DFT results

Q: What does r²SCAN give for monoclinic La2ScZrP4 [#10]?
A: The R(450 nm) is 39 %, the R(550 nm) is 39 %, the R(633 nm) is 38 % and the R(650 nm) is 37 %.

Q: What does r²SCAN give for tetragonal TiRh5In4 [#123]?
A: The R(450 nm) is 45 %, the R(550 nm) is 46 %, the R(633 nm) is 48 % and the R(650 nm) is 48 %.